{"compound": "Ga2CCl2", "space_group": "P-3m1", "method": "r²SCAN+rVV10", "volume [Å³ per atom]": 16}
{"compound": "V2RuCoGe2", "space_group": "Pmn2_1", "method": "r²SCAN", "volume [Å³ per atom]": 14}